Simulation summary

## tetragonal AgZn2AlS4 (I-42m)
r2SCAN results
hole mass (harmonic mean over directions): 0.708 m_e
highest zone-centre vibration of the computed cell: 446.7 cm⁻¹

## hexagonal LaTeF (P-6m2)
PBEsol results
hole mass (harmonic mean over directions): 0.317 m_e
shear modulus (Hill average): 40.66 GPa
Young's modulus (Hill average): 103.6 GPa
energy relative to the P63/mmc structure: -11.48 meV/atom
Poisson's ratio (Hill average): 0.274

## Rb3InH6 (Fm-3m)
LDA (VWN) results
hole mass (harmonic mean over directions): 1.949 m_e

## monoclinic Na2Tl3Br5 (C2/m)
rev-vdW-DF2 results
hole mass (harmonic mean over directions): 1.006 m_e